At the DFT (PBE) level, rutile HfO2 (space group P4_2/mnm) (at 3 GPa) shows an a of 4.833 angstrom, a cell parameter along the c axis of 3.215 angstrom, a calculated density of 9.309 g/cc, a mean distance to the closest neighbouring atom of 2.085 angstrom, a minimum distance from O to its nearest neighbors of 2.085 angstrom and a first-shell O bond distance (max.) of 2.088 angstrom. When HfO2 (phase not stated) at ambient pressure is measured, the density is 10.1 g/cm³.

At the DFT (PBE) level, monoclinic YSc3Al2N6 (space group C2) (+2% biaxial strain in the (001) plane) shows an a of 5.644 angstrom, a cell length b of 9.571 angstrom, a cell parameter along the c axis of 5.503 angstrom, a calculated density of 4.346 g/cc, a mean distance to the closest neighbouring atom of 2.153 angstrom and a minimum distance from N to its nearest neighbors of 2.059 angstrom.

According to DFT (PBE), tetragonal PbCdH4 (space group P4/mmm) (at 4 GPa) has an a of 3.680 angstrom, a cell parameter along the c axis of 5.274 angstrom, a calculated density of 7.526 g/cc, a mean distance to the closest neighbouring atom of 2.228 angstrom, a minimum distance from H to its nearest neighbors of 2.210 angstrom and a first-shell H bond distance (max.) of 2.824 angstrom.

According to DFT (PBEsol), tetragonal GeSb2Se4 (space group I-4m2) (at 1 GPa) has an a of 5.620 angstrom, a cell parameter along the c axis of 11.07 angstrom, a calculated density of 6.006 g/cc and a mean distance to the closest neighbouring atom of 2.773 angstrom.